First-principles data

Crystal	Space group	System	Functional	m_Cd at the TS [Bohr magnetons]	Relaxation volume at the saddle point [Å3]	Shortest Cd-Ta interatomic distance at the saddle point [Å]
Ta2C	P-3m1	migration of the cadmium interstitial	DFT (r2SCAN)	0	28.9	2.22